Simulation summary

Ti monomer at an A step (square microfacet) on Re(0001) by transition-state theory on RPBE with r2SCAN+rVV10's prefactor (remark: the same calculation in r2SCAN+rVV10 missed its lab check on barriers) → rate constant k(25 °C) per path for descent of the step by hopping 87 s⁻¹, rate constant k(100 °C) per path for descent of the step by hopping 11000 s⁻¹, rate constant k(250 °C) per path for descent of the step by hopping 3e+06 s⁻¹, rate constant k(400 °C) per path for descent of the step by hopping 6.5e+07 s⁻¹